Simulation summary

Ru (P63/mmc), Re on Ru's site at the I2 stacking fault on (0001)
functional: r²SCAN
remark: not checked against measurements; the reference site may not be converged
segregation energy (on the site nearest the fault plane, negative if bound): 0.024 eV
segregation energy (on the lowest site near the fault, negative if bound): -0.022 eV